The C(N)-Hf(Al) complex in aluminum nitride (charge +1, spin 1/2, about C3v symmetry, nucleus: Al with 4 N at 1.88 to 1.95 Å, 7.05 Å from the atom with the most spin) was studied in r²SCAN on HSE06 geometries (remark: the isotropic part lacks core polarization), where its isotropic ²⁷Al hyperfine coupling a equals 0.57 MHz and its axial ²⁷Al hyperfine coupling b (A∥ = a + 2b) equals 0.34 MHz.

Within HSE06 hybrid DFT, the C(Al)-Zr(Al) complex in alpha-aluminum oxide (R3̄c, rhombohedral) (charge +1, spin 1/2, about C3 symmetry, nucleus: Al with 6 O at 1.82 to 2.14 Å, 3.19 Å from the atom with the most spin, mean of 3 alike) (remark: this charge is never the stable one; the isotropic part lacks core polarization) is found to have an isotropic ²⁷Al hyperfine coupling a of 11.8 MHz and an axial ²⁷Al hyperfine coupling b (A∥ = a + 2b) of 1.35 MHz.